{"compound": "ZnZrO3", "space_group": "Pnma", "method": "r²SCAN", "remark": "without LO-TO splitting", "maximum zone-center phonon frequency (no LO-TO splitting) [cm^-1]": 727}
{"compound": "monoclinic Au₂HgSiSSe₃", "space_group": "Cm", "method": "PET-MAD-S 1.6 (machine-learned potential)", "remark": "without LO-TO splitting", "maximum zone-center phonon frequency (no LO-TO splitting) [cm^-1]": 492}
{"compound": "Ba4O3", "space_group": "P-43m", "method": "MACE-MPA-0 (machine-learned potential)", "remark": "without LO-TO splitting", "maximum zone-center phonon frequency (no LO-TO splitting) [cm^-1]": 296}
{"compound": "tetragonal BeMgSi₂As₄", "space_group": "I4̄2m", "method": "BEEF-vdW", "remark": "without LO-TO splitting", "maximum zone-center phonon frequency (no LO-TO splitting) [cm^-1]": 490}
{"compound": "TiCrSi3C5", "space_group": "P3m1", "method": "r²SCAN", "remark": "without LO-TO splitting", "maximum zone-center phonon frequency (no LO-TO splitting) [cm^-1]": 830}
{"compound": "trigonal CsHgInCl₆", "space_group": "P312", "method": "LDA", "remark": "without LO-TO splitting", "maximum zone-center phonon frequency (no LO-TO splitting) [cm^-1]": 271}
{"compound": "triclinic BaLaZnNbO₆", "space_group": "P1", "method": "SevenNet-0 (machine-learned potential)", "remark": "without LO-TO splitting", "maximum zone-center phonon frequency (no LO-TO splitting) [cm^-1]": 714}
{"compound": "tetragonal Au₂ZnGeTe₄", "space_group": "I4̄", "system": "with the lattice vectors of Ag₂ZnGeTe₄", "method": "PBEsol", "remark": "without LO-TO splitting", "maximum zone-center phonon frequency (no LO-TO splitting) [cm^-1]": 201}
{"compound": "Nb8Mn", "space_group": "I4/mmm", "method": "SevenNet-0 (machine-learned potential)", "remark": "without LO-TO splitting", "maximum zone-center phonon frequency (no LO-TO splitting) [cm^-1]": 202}
{"compound": "trigonal Mg₃Zn₃S₄Se₂", "space_group": "P3m1", "method": "r²SCAN", "remark": "without LO-TO splitting", "maximum zone-center phonon frequency (no LO-TO splitting) [cm^-1]": 404}
{"compound": "ScGaN2", "space_group": "P2/m", "method": "PET-OMAD-S (machine-learned potential)", "remark": "without LO-TO splitting", "maximum zone-center phonon frequency (no LO-TO splitting) [cm^-1]": 690}
{"compound": "tetragonal MgCuZn₂", "space_group": "P4/mmm", "method": "PBEsol", "remark": "without LO-TO splitting", "maximum zone-center phonon frequency (no LO-TO splitting) [cm^-1]": 235}
{"compound": "tetragonal HfPd₂Mn", "space_group": "I4/mmm", "method": "PET-OMat-S (machine-learned potential)", "remark": "without LO-TO splitting", "maximum zone-center phonon frequency (no LO-TO splitting) [cm^-1]": 192}
{"compound": "trigonal GePb₂Te₃", "space_group": "P3̄m1", "system": "at p = 6 GPa", "method": "CAM-B3LYP", "remark": "without LO-TO splitting", "maximum zone-center phonon frequency (no LO-TO splitting) [cm^-1]": 163}
{"compound": "tetragonal YAgZnAl₂", "space_group": "I4mm", "method": "PBEsol", "remark": "without LO-TO splitting", "maximum zone-center phonon frequency (no LO-TO splitting) [cm^-1]": 298}
{"compound": "MgHg5ZnTe7", "space_group": "R3m", "method": "r²SCAN", "remark": "without LO-TO splitting", "maximum zone-center phonon frequency (no LO-TO splitting) [cm^-1]": 260}